Calculated properties

With PBE0-D3(BJ) on r2SCAN+rVV10 geometries, we obtain for one NH3 molecule in Si27C18O45H54 model of porous organosilicate glass (SiCOH) with two methyls for every three silicon atoms (most stable location in one simulation box, center-to-nearest-atom distance in undisturbed glass: 2.71 Å, shortest H···H contact: 2.30 Å) (remark: not checked against measurements; the glass is a bond-switching model) a solution energy E_sol (gas-phase reference, negative = bound) of -0.40 eV. Calculations on an interstitial Zn in organosilicate glass (SiCOH) where methyl groups number one-third of the Si atoms (for q = 0, averaged over cells with only the lowest-energy site of each counted) with r2SCAN+rVV10 on r2SCAN geometries (remark: not checked against measurements; the glass is a bond-switching model) yield an incorporation energy with respect to bulk Zn of 1.41 eV and an incorporation energy relative to an isolated Zn atom of -0.27 eV.